Calculated properties

Task: estimate the r²SCAN result for YNiB4 (I4/mmm).
Answer: phonon energy at 50% accumulation of the 77 K electrical resistivity 20 meV

Task: estimate the r²SCAN result for PrNiGe3 (Cmmm).
Answer: phonon energy at 50% accumulation of the 77 K electrical resistivity 11 meV